First-principles data

Formula	Symmetry	Case	Functional	me* [m_0]	experiment
Sb2Te2S	R3m, No. 160	-	r2SCAN+rVV10	0.17	-
CdZn2Ga2O6	R3m	on the lattice of CdZn2In2O6	PBE	0.08	-
10H-zinc(II) sulfide	P63mc, No. 186	-2% uniaxial strain along [1-100]	PBEsol	0.17	unstrained ZnS (hexagonal (C6v)): electron mass = 0.28 m_e (single crystal)
PbBr2	-	sheet	r2SCAN	0.35	-